Calculated properties

Compound, Space group, Case, Theory, Calculated band gap [eV]
BaU2S5, I4/mcm, -, r2SCAN, 0.3
K5UO6, C2/m, -, HSE06, 1.1
Cu3AsSeS3, Cm, -, GW (G0W0@HSE06), 0.6
La2Rh2O7, Fd-3m, -, HSE06, 0.7
K2LiCdF6, Fm-3m, -, HSE06, 0.2
Lu3ScO6, R-3, -, GW (G0W0@r2SCAN), 6.5
YNiSb, F-43m, -, GW (G0W0@r2SCAN), 0.6
Ba1.5Sr1.5GeO, Pnma, random mixed crystal, HSE06, 0.6